Calculated properties

Formula, Symmetry, Functional, Minimum direct band gap in r2SCAN (starting point of the model) [eV]
InSeBr, P2₁/c, r²SCAN, 2.26